First-principles data

compound  space group  case  method  result
ordered CsCl0.2Br0.8  No. 87  -  PBEsol  length of lattice vector a 11.28 Å; c-axis length 7.147 Å; density ρ 3.721 g/cm3; average nearest-neighbor distance ⟨d_NN⟩ 3.520 Å; shortest nearest-neighbor distance 3.480 Å
Zn2CdS2Se  No. 156  substitutional In impurity at the Zn site (In_Zn) (next to 3 S and 1 Se), 1 out of 8  PBEsol  length of lattice vector a 4.018 Å; c-axis length 9.830 Å; average distance from the impurity site to the 4 nearest atoms 2.618 Å; change in average atomic volume 3.672 %